Computed values

Formula  Space group  Functional  Density of states at the Fermi energy [per eV per atom]
tetragonal Mg3In13  #123  DFT-r2SCAN  0.38
hexagonal ScRuAs  #189  DFT-r2SCAN  0.31
tetragonal SrY2Ag2  #127  DFT-r2SCAN  1.04
tetragonal Pt6InBi  #123  DFT-r2SCAN  0.37
hexagonal InTaSe2  #187  DFT-r2SCAN  0.39
Pd3Bi2Sb2  C2/m  DFT-r2SCAN  0.43
orthorhombic Au3GaAl  #59  DFT-r2SCAN  0.24
LaPd2Zn9  I41/amd  DFT-r2SCAN  0.46
NbFe4B2  Cmmm  DFT-r2SCAN  0.36
monoclinic Cs2U2TiS6  #12  r2SCAN+rVV10  0.30
rhombohedral Sc2FeAl3  #166  DFT-r2SCAN  0.75
Nb5CrRu10B4  P4/m  DFT-r2SCAN  0.30
hexagonal Zr6FeZn2  #189  DFT-r2SCAN  1.08
FeB-type titanium monosilicide  #62  DFT-r2SCAN  0.24
tetragonal BaSrRh2Sn2  #99  DFT-r2SCAN  0.92
tetragonal Ba2Mg4GaGe3  #115  DFT-r2SCAN  0.45
hexagonal Rb5Pb3Br12  #189  r2SCAN+rVV10  0.41
trigonal Cs3TlMn2Br9  #164  r2SCAN+U+rVV10  0.15
trigonal copper indium selenide  #156  r2SCAN+rVV10  0.11
tetragonal Y2MgPd4Ge3  #115  DFT-r2SCAN  0.51
monoclinic La6Bi3Te2Se  #12  r2SCAN+rVV10  0.45
Zr2AuZn  Amm2  DFT-r2SCAN  0.93
rhombohedral Ta2RhC  #166  DFT-r2SCAN  0.43
monoclinic K3Tl4I8  #12  r2SCAN+rVV10  0.13
tetragonal Pt2Cu3Au  #123  DFT-r2SCAN  0.40
Sc4Mo2In3C3  C2/c  DFT-r2SCAN  0.34
tetragonal Sc5IrAl4  #123  DFT-r2SCAN  0.39
CaLaNiZn  Amm2  DFT-r2SCAN  0.59
trigonal La2LuSe3  #164  r2SCAN+rVV10  0.52
tetragonal NiRh4Pt4  #139  DFT-r2SCAN  1.12
CuSn4S8  F-43m  DFT-r2SCAN  0.23
rhombohedral UCo3  #166  DFT-r2SCAN  1.06